First-principles data

crystal & space group & system & functional & remark & surface formation energy [J/m2] \\
\hline
BaCaAg2Sb2 & P-3m1 & (10-12) surface, ending in Sb over Ag & r2SCAN+rVV10 & - & 0.8 \\
Ca4MgSe5 & R-3m & (10-14) surface, ending in Se (out of CaSe) over Ca (out of CaSe), Se (out of CaSe), Ca (out of CaSe) and MgSe & r2SCAN+rVV10 & - & 0.8 \\
cubic antiperovskite Ca$_{3}$GeO & Pm$\bar{3}$m, no. 221 & (100) face, a half layer of Ca$_{2}$O termination above CaGe & r2SCAN & The ionisation energy lies outside the usual range, so it may be wrong & 1.0 \\
MgB12C2 & Imma & (011) surface, ending in 2 B over Mg & r2SCAN & - & 3.3 \\